HSE06 run on O vacancy near the interface of SiO2 on the polar faces of 4H-SiC, 0.7 Å into the amorphous SiO2 from interface 2, the C face, (000-1), of 4H-SiC against SiO2, at a site bonded to 1 C + 1 Si (remark: one site in one model; shallow levels aren't counted) finished: stable net charge throughout the forbidden gap of the 4H polytype of SiC = 0.00 e